Computed values

Li2TiWO6 (space group No. 146)
functional: DFT (PBEsol)
ΔEf: -2.55 eV per atom